[rev-vdW-DF2] AlH(CH3)2 on the θ-CuAl2(101) surface terminated by Al and Cu: nearest surface Cu distance from adsorbate Al = 2.51 Å, shortest bond between an Al atom of the adsorbate and an Al atom of the surface = 2.75 Å, nearest surface Al distance from adsorbate H = 1.70 Å, longest Al–C bond in the adsorbed species = 1.98 Å, adsorbate Al–H bond length = 1.88 Å